Calculated properties

a monoclinic TiMoGeSi3(100) slab (No. 5) (slab thickness = 8.3 Å) was studied in DFT (PBE), where its work function equals 4.47 eV.

Within DFT (PBEsol), the N(O) defect in alpha-aluminum oxide (No. 167) (1 of 24 replaced) is found to have an a-axis length of 4.788 Å, a unit-cell parameter c of 13.04 Å, an average distance from the dopant site to its 4 nearest neighbors of 1.953 Å and a relative variation of the volume per atom of 0.645 %.